DFT results

We ran ωB97M-V/C-PCM//B3LYP-D4 with no outer waters and a literature proton hydration energy on the aqueous half-reaction [MoOF3(OH)(H2O)]⁻ + e⁻ ⇌ [MoF3(OH)3]²⁻ (remark: the same calculation in ωB97M-V/SMD missed its lab check; a species may have a lower form) and found that its standard redox potential (vs. SHE) is -1.05 V.

When the aqueous half-reaction [Ir(NH3)6]⁴⁺ + e⁻ ⇌ [Ir(NH3)6]³⁺ is calculated with r2SCAN-D4/SMD//B3LYP-D4 with 12 explicit outer waters (remark: the method's mean absolute error on like measurements is 0.30 V), the standard redox potential (vs. SHE) is 2.26 V.

When the aqueous half-reaction [VO(H2O)5]²⁺ + H⁺ + e⁻ ⇌ [V(OH)(H2O)5]²⁺ is calculated with r2SCAN-D4/SMD//B3LYP-D4 with 12 explicit outer waters (remark: the method's mean absolute error on like measurements is 0.30 V; a structure keeps a stray imaginary mode), the standard redox potential (vs. SHE) is 0.13 V.

When the aqueous half-reaction [Fe(C2H3N3)(H2O)5]³⁺ + e⁻ ⇌ [Fe(C2H3N3)(H2O)5]²⁺ (ligand, in any protonation state: 1,2,4-triazole) is calculated with LC-ωPBE-D3(BJ)/SMD//B3LYP-D4 with no outer waters and a literature proton hydration energy (remark: the same calculation in ωB97M-V/SMD missed its lab check; the method's mean absolute error on like measurements is 0.44 V), the standard redox potential (vs. SHE) is 1.94 V.